Crystal  Symmetry  System  Theory  Remark  Result
CoTi5  No. 123  -  BEEF-vdW  -  formation energy per atom -0.11 eV/atom
Al4PN3  No. 221  -  HISS  -  K_0 216 GPa
NiCoLaP2  No. 119  under biaxial strain of +2% in the (001) plane, other dimensions fixed  GGA-PBEsol  without LO-TO splitting  highest-frequency Γ mode without LO–TO splitting 331 cm^-1
PbSn4SeTe4  No. 8  -  PET-OMat-S (machine-learned potential)  -  K_0 28 GPa